Calculated properties

GeO$_2$ (amorphous), reaction Ge-O + CH3OH → Ge-OCH3 + H-O of one molecule with one Ge-O bond, one bond selected for low E$_{TS}$, r = 1.75 Å, CN(attacked Ge) = 4 O, CN(leaving O) = 2 Ge, θ(Ge–O–Ge) = 113° / r2SCAN+rVV10 (remark: a learned potential made the glass; the attacked bond doesn't fully break) / transition-state ΔZPE with respect to the free molecule and the bare glass: -0.06 eV / reaction-energy zero-point correction ΔZPE (free gas and pristine glass as reference): 0.04 eV